2H-NbSe2 in P63/mmc, +4.5% biaxial strain in the (0001) plane by HSE06+D3(BJ) → mean density of states in a window of roughly ±0.2 eV centred on E_F 0.843 states/eV per atom, strain energy 53.59 meV atom⁻¹, average in-plane normal stress (+ tensile, − compressive) 8.473 GPa
ZrTiN2 in Pmmn by DFT-PBEsol → mean density of states in a window of roughly ±0.2 eV centred on E_F 0.374 states/eV per atom
Ru4GeSi in P4/mmm by rev-vdW-DF2 → mean density of states in a window of roughly ±0.2 eV centred on E_F 1.318 states/eV per atom
tetragonal ScTiAu2 in P4/mmm, #123 by DFT-PBEsol → mean density of states in a window of roughly ±0.2 eV centred on E_F 1.086 states/eV per atom, average band velocity magnitude at E_F 3.145 10⁵ m/s, spin polarization around the Fermi energy 11.04 %, G_VRH 34.96 GPa, modulus of elasticity (Hill average) 96.42 GPa, C11 152.9 GPa
tetragonal PdFeOTe in P4/nmm, #129, -1.5% uniaxial strain parallel to [110] by DFT-r2SCAN (remark: doubtful: it relaxed to a cell whose proportions differ from the given one's by over 8%) → mean density of states in a window of roughly ±0.2 eV centred on E_F 0.435 states/eV per atom, spin polarization around the Fermi energy -30.94 %, largest atomic spin magnetic moment 3.722 μ_B, strain energy 2.782 meV atom⁻¹, uniaxial normal stress (compression negative) -3.452 GPa
orthorhombic Ta2HfW3 in Cmmm, #65 by HISS+SOC → mean density of states in a window of roughly ±0.2 eV centred on E_F 0.703 states/eV per atom
cubic SrLaZnIn in F-43m, #216, same cell size and shape as CaLaZnIn by WC → mean density of states in a window of roughly ±0.2 eV centred on E_F 0.752 states/eV per atom, average band velocity magnitude at E_F 2.936 10⁵ m/s
Nb4AsP3 in Pmm2, -4.5% biaxial strain in the (001) plane, other dimensions held by DFT (LDA) → mean density of states in a window of roughly ±0.2 eV centred on E_F 0.200 states/eV per atom